According to HSE06 hybrid DFT, CaCl4Na2 [C2/m] has a bulk elastic modulus of 18 GPa.